DFT results

single Ar atom on free-standing monolayer 1H-WSe2 with two Se vacancies, one per face, as close together as possible, at the transition state for permeation; HSE06-D3(BJ) on r²SCAN+rVV10 geometries (remark: bonds of the sheet break open; new bonds form within the sheet); largest antiparallel atomic moment, magnitude in the PAW sphere: 0.56 μ_B; max. local moment magnitude (PAW sphere): 0.57 μ_B; calculated E_g at Γ (79-atom periodic sheet): 0.96 eV